First-principles data

crystal; system; theory; remark; NQCC C_Q for Ga-71 [MHz]
a-InGaZnO₄ model prepared by cooling at 3 K/ps; "Ga atom (bonded to 4 O; 3.17 Å from the defect) at an O vacancy holding two H (charge 0; as two H on metals; the missing O was bonded to 1 In, 1 Ga and 2 Zn; nearest metals Ga at 1.9 Å, Zn at 2.2 Å, In at 2.4 Å, Zn at 2.5 Å and Ga at 3.5 Å)"; HSE06 on r2SCAN geometries; "such values missed their lab check; a learned potential made the glass"; 13.8